{"formula": "a C vacancy with added H near the interface of SiO2 on the polar faces of 4H-SiC", "case": "3.8 Å into the 4H-SiC from interface 1, the Si face, (0001), of 4H-SiC against SiO2", "xc": "HSE06", "remark": "one site in one model; shallow levels aren't counted; the passivant doesn't stay bonded at the defect", "thermodynamically stable charge state with EF at the 4H-SiC valence band maximum [e]": 3, "stable charge state for EF at the 4H-SiC conduction band minimum [e]": -1}